First-principles data

r2SCAN meta-GGA run on diffusion of the pair of substitutional Si and a vacancy on Ti sites along the Σ3 (111)[1-10] symmetric tilt grain boundary in rock-salt TiN (remark: not checked against measurements) finished: defect formation energy at the boundary minus that of the same defect in bulk TiN = 0.13 eV